First-principles data

According to PBEsol on r2SCAN geometries, an extra Si atom in amorphous Ru70Ta30 (relaxed from the largest voids, mean over sites) (remark: not checked against measurements; a learned potential made the glass) has a formation energy with μ_Si = E(bulk Si) of -1.43 eV.
At the HISS level, Mg on Ga's site with added H near the interface of amorphous SiO2 on amorphous InGaZnO4 (model 2) (3.9 Å into the amorphous InGaZnO4 from interface 1) (remark: one site in one model; not checked against measurements) shows a hydrogen binding energy (positive when bound, relative to the free atom) for a charge-conserving reaction at q = +1 of 3.66 eV, a hydrogen binding energy (positive when bound, relative to the free atom) for a charge-conserving reaction at q = 0 of 4.93 eV, a detachment energy of hydrogen as a free atom when the Fermi level lies at the valence band edge of amorphous InGaZnO₄ of 5.72 eV, a binding energy Eb referenced to an isolated H atom, positive for a bound state, for the Fermi level at the middle of the amorphous InGaZnO₄ band gap of 4.49 eV and a detachment energy of hydrogen as a free atom when the Fermi level lies at the conduction band edge of amorphous InGaZnO₄ of 2.84 eV.
According to HSE06 on r2SCAN geometries, a Zn atom (bonded to 4 O at 1.89 to 2.16 Å) in amorphous In-Ga-Zn-O (In:Ga:Zn = 2:1:1) (no defects, quench #1) (remark: such values missed their lab check; a learned potential made the glass) has a ⁶⁷Zn NMR quadrupolar coupling parameter C_Q of 48.3 MHz.
At the PBE0-D3(BJ)/SMD//B3LYP-D4 level, the aqueous cleavage of the Si-N bond of Si(OSiH3)2(NH2)-NHSiH3 (a cluster model of silicon oxynitride) by HF (3 further explicit waters, etchant at 1 mol/L, associative path) (remark: this method missed its lab check; the change with temperature is unreliable; probably overstates the barrier, as another protonated group would leave first; ωB97M-V's Si-N barriers are far below those from measured etch rates) shows a log10(k_Eyring/s⁻¹) per bond at 80 °C with 1 mol/L etchant of 5.6.
According to B3LYP-D4/C-PCM with no outer waters, aqueous-phase [TiCl₂(H₂O)₄]+ (S = 1/2 state in an octahedral environment) has a shortest Ti–Cl bond length of 2.312 Å, a longest Ti–Cl bond distance of 2.375 Å, a min. Ti–water bond length of 2.097 Å and a longest Ti–OH2 bond length of 2.171 Å.
According to transition-state theory on rev-vdW-DF2//r2SCAN+rVV10, the reaction MoO2Cl2 → MoO2Cl2* (between the inhibitors) at a full inhibitor layer of aniline (bound by aniline → C6H6N* + ½ H2; 4.5 per nm²) on bare TiN(100) (1.78 nm² cell, gas at 10 Pa) (remark: not checked against measurements; from a constrained structure, not a true saddle; its electronic state is in doubt; the top may be a constrained point on the way into the layer; with estimated vibrations) has a log10 of the net rate per site in s⁻¹ at 250 °C, ignoring competing reactions of -11.1, a log10 of the net rate per site in s⁻¹ at 400 °C, ignoring competing reactions of -8.7 and a log10 of the net rate per site in s⁻¹ at 550 °C, ignoring competing reactions of -7.2.
At the r2SCAN-D4//ωB97X-D3(BJ) level, the gas-phase dissociation InH2(NH2) → InH2 + NH2 (remark: not checked against measurements) shows a bond dissociation energy D_0 of 3.08 eV.
According to PBE0-D3(BJ)//ωB97X-D3(BJ), the gas-phase dissociative electron attachment e⁻ + Sn(acac)2 → Sn(acac)⁻ + acac (acac: acetylacetonato) (remark: not checked against measurements; a ground state's spin is unsure) has a thermodynamic threshold (T = 0 K) of 2.92 eV.